4H-SiC (P63mc, #186), C self-interstitial, 4H phase, 0 charge state, spin-1 state, near-Cs symmetry by PBEsol on HSE06 geometries => total carbon spin population 1.54 electrons, total silicon spin population 0.46 electrons